DFT results

With DFT (r2SCAN), we obtain for Ta4Mn2Zn13 (P4mm) (remark: the magnetic order is undecided) a maximum magnetic moment on an individual atom of 3.67 μB, a magnetisation μ0M of 0.00 T, an absolute DOS spin polarization at EF of 0.0 % and an energy of the lowest non-ferromagnetic order relative to the ferromagnetic state of -4 meV per magnetic atom.
Calculations on NaHg4As3 (R-3m) with DFT (r2SCAN) yield a cell volume per atom of 26.1 Å^3/atom.
With DFT-PBE, we obtain for cubic HfFe5 (F-43m) a total magnetic moment per atom of 1.76 μB/atom.
With HSE06 with spin-orbit coupling, we obtain for RbCuAu2Te2 (Cmme) a calculated electronic band gap of 0.94 eV.
Calculations on orthorhombic Nb2MoB4 (Immm) with DFT (r2SCAN) yield a ρ of 7.56 g/cc, an energy above the convex hull of competing phases of 95 meV atom⁻¹, a cohesive energy of the solid of 6.82 eV atom⁻¹ and a DOS(EF) of 0.33 per eV per atom.
With DFT (r2SCAN), we obtain for orthorhombic Re4CoOs2Ir (Amm2) a bulk modulus B0 of 393 GPa.
Calculations on triclinic CrTiO3 (P-1) with r²SCAN+rVV10 yield a maximum magnetic moment on an individual atom of 2.35 μB, a magnetisation μ0M of 0.00 T and an energy of the lowest non-ferromagnetic order relative to the ferromagnetic state of -48.9 meV per magnetic atom.
With r²SCAN+rVV10, we obtain for Sb2O3 (Pccn) a ΔEf of -1.45 eV atom⁻¹. Experimentally, it has a formation enthalpy of -1417 kJ/mol for Sb4O6, or -1.469 eV/atom (orthorhombic, single crystal, 298 K).
Calculations on cubic ZnO (F-43m) with r²SCANh yield a total magnetic moment per atom of 0.00 μB/atom. Measurements on ZnO (P63mc) find a saturation moment per atom of 0.0045 μB (298 K, defect-induced magnetism, 480 nm thick film, maximum versus thickness; bulk is diamagnetic, SQUID magnetometry).
Calculations on K3Na2Se4I (R3m) with hybrid DFT (HSE06) yield a calculated electronic band gap of 1.88 eV.
With DFT (r2SCAN), we obtain for tetragonal SrCo2B2 (I4/mmm) a ΔEf of -0.29 eV atom⁻¹.
Calculations on rhombohedral KTlFe2O4 (R-3) with DFT (r2SCAN) yield a total magnetic moment per atom of 0.00 μB/atom.